First-principles data

Formula; Space group; Case; Theory; Remark; γ_surf [J/m2]; measured
BaCeO2F2; R3m, #160; (11-20) face, 4.1 Å film; PBE; -; 0.4; -
MnNbAs2; P-3m1, #164; (10-10) face, 12.4 Å film; PBEsol; doubtful: it includes the strain energy of another functional's geometry; 1.3; -
α-quartz SiO2; -; (10-10) face, 10.0 Å film; PBE; doubtful: it includes the strain energy of another functional's geometry; 2.0; surface energy 1.03 J/m² (quartz, (10-10) face)
TiMo; Cmmm; (100) surface, 11.1 Å film; EAM (force field); -; 2.0; -
Cd2PI; R3m, #160; (11-20) face, 6.5 Å film; CHGNet 0.3.0 (machine-learned potential); -; 0.2; -
W2CoNi; Pmmm; (110) surface, 8.7 Å film; PET-OMat-S (machine-learned potential); -; 2.5; -
Hg5S4Se; I-4m2; (100) surface, 4.2 Å film; MACE-MPA-0+D3(BJ) (machine-learned potential); -; 0.3; -
BaH2; Pnma, #62; (100) face, 16.6 Å film; MACE-MPA-0 (machine-learned potential); -; 0.4; -
LaPt2GeSi; P4/nmm, #129; (100) face, 8.7 Å film; MACE-MPA-0 (machine-learned potential); -; 1.0; -
W3Ge2Si4; Fmm2, #42; (010) face, 6.9 Å film; PET-OMat-S (machine-learned potential); -; 1.7; -
fcc Cu; -; (110) face, 8.8 Å film; r2SCAN+rVV10; -; 2.1; Cu (fcc, Fm-3m): mean surface energy 1.7 J/m²
IrCuAl4; I422, #97; (100) face, 12.1 Å film; SevenNet-0 (machine-learned potential); -; 1.2; -
CuO; P42/mmc, #131; (101) face, 10.2 Å film; revPBE+D3(BJ); doubtful: it includes the strain energy of another functional's geometry; 1.2; -
w-InN; -; (11-20) face, 3.5 Å film; PW91; doubtful: it includes the strain energy of another functional's geometry; 1.1; -
Hf2RuNi; Fm-3m, #225; (110) face, 9.1 Å film; SevenNet-l3i5 (machine-learned potential); -; 1.1; -
anti-NiAs-type NbN; -; (10-10) face, 5.2 Å film; PET-OMAD-S (machine-learned potential); -; 1.9; -
beta-Sn; I41/amd; (110) surface, 6.2 Å film; PBE; doubtful: it includes the strain energy of another functional's geometry; 0.6; Sn (I41/amd): mean surface energy 0.68 J/m² (solid at melting point)
TaV; Cmmm, #65; (100) face, 6.4 Å film; PET-OMAD-S (machine-learned potential); -; 2.7; -
α-SrSi2; -; (001) face, 4.9 Å film; revPBE; doubtful: it includes the strain energy of another functional's geometry; 0.8; -
MoCoSi; F-43m, #216; (110) face, 7.8 Å film; PBEsol; -; 2.1; -
NaSbSeTe; R3m, #160; (11-20) face, 6.3 Å film; SCAN; doubtful: it includes the strain energy of another functional's geometry; 0.5; -
MoP; P-6m2; (11-20) surface, 8.0 Å film; MACE-MPA-0 (machine-learned potential); -; 2.3; -
TiTaSi2; P-6m2, #187; (11-20) face, 4.4 Å film; PBEsol; -; 2.1; -
LuNbO4; P2/c; (001) surface, 10.5 Å film; AM05; doubtful: it includes the strain energy of another functional's geometry; 1.0; -
In4P2AsSb; Cm, #8; (010) face, 8.6 Å film; PET-OMat-S (machine-learned potential); -; 0.4; -
CuInO2; R3m; (11-20) surface, 5.1 Å film; r2SCAN; doubtful: it includes the strain energy of another functional's geometry; 0.9; -
Ga2CO; R3m, #160; (11-20) face, 9.9 Å film; MACE-MPA-0 (machine-learned potential); -; 0.8; -
tetragonal YOCl; P4/nmm; (100) surface, 3.9 Å film; SevenNet-l3i5+D3(BJ) (machine-learned potential); -; 0.5; -
GeSiO4; P-421m; (001) surface, 11.1 Å film; LDA; -; 2.9; -
RuRh; C2/m, #12; (001) face, 18.5 Å film; PBEsol; doubtful: it includes the strain energy of another functional's geometry; 3.0; -
Ga2Al3P5; Cm; (010) surface, 3.9 Å film; MACE-MPA-0 (machine-learned potential); -; 0.7; -
B1 ZrN; -; (110) face, 14.5 Å film; SevenNet-l3i5 (machine-learned potential); -; 2.2; -